PBEsol predicts that monoclinic Pb₂TeSeO₆ (space group Pm) has an average Pb-site bond length (first coordination sphere) of 2.734 Å.
PBE predicts that monoclinic BaPb₇Zn₄S₁₂ (space group Pm) has an average Pb-site bond length (first coordination sphere) of 3.200 Å.
rev-vdW-DF2 predicts that monoclinic Sn₃Pb₅Se₇Te (space group Pm) has an average Pb-site bond length (first coordination sphere) of 3.069 Å.
PBE gives monoclinic Pb₂CGe (space group Cm) an average Pb-site bond length (first coordination sphere) of 2.526 Å.
LDA predicts that monoclinic Pb₃Ge₈C (space group Pm) has an average Pb-site bond length (first coordination sphere) of 2.758 Å.
PBE predicts that monoclinic PbSi₃C₂Ge₂ (space group Pm) has an average Pb-site bond length (first coordination sphere) of 2.509 Å.
rev-vdW-DF2 gives monoclinic ordered PbS₀.₂₅Se₀.₂₅Te₀.₅ (space group Pm) an average Pb-site bond length (first coordination sphere) of 3.145 Å.
PBEsol predicts that monoclinic PbSi₅C₃Ge₃ (space group Pm) has an average Pb-site bond length (first coordination sphere) of 2.494 Å.